Calculated properties

We ran PBE on a nanosheet of HfZrS<sub>4</sub> (uniaxial strain ε<sub>yy</sub> = +2%, y in-plane and ⊥ shortest lattice vector) and found that its reciprocal of the direction-averaged inverse hole effective mass is 0.262 m_e, its total energy per atom referenced to zero strain is 3.414 meV per atom and its σ<sub>2D</sub> (uniaxial, tensile positive) is 1.441 N/m.